Simulation summary

compound; case; method; remark; result
Ga vacancy with added H near the interface of amorphous SiO2 on amorphous InGaZnO4 (model 2); at a depth of 2.4 Å in amorphous InGaZnO₄ from interface 1; HISS; "one site in one model; includes a wider rearrangement of the stack; not checked against measurements"; passivation reaction energy at the midgap Fermi level of amorphous InGaZnO₄, chemical potential set by H₂ molecules (negative if exothermic) -2.09 eV
V_O with 2 added H near the a-Al₂O₃/a-InGaZnO₄ interface; at a depth of 2.0 Å in amorphous Al₂O₃ from interface 2; HSE06; "one site in one model; a lower structure may be missing; the passivant doesn't stay bonded at the defect; includes a wider rearrangement of the stack; an unsure charge correction; its depth differs with its charge; not checked against measurements"; passivation reaction energy at the midgap Fermi level of amorphous InGaZnO₄, chemical potential set by H₂ molecules (negative if exothermic) -2.97 eV
a Ga vacancy with added 2 H near the interface of amorphous HfO2 on amorphous InGa3Zn2O8; 3.0 Å into the amorphous InGa3Zn2O8 from interface 1; HISS; "one site in one model; includes a wider rearrangement of the stack; the passivant doesn't stay bonded at the defect; an unsure charge correction; not checked against measurements"; passivation reaction energy at the midgap Fermi level of amorphous InGa₃Zn₂O₈, chemical potential set by H₂ molecules (negative if exothermic) -4.72 eV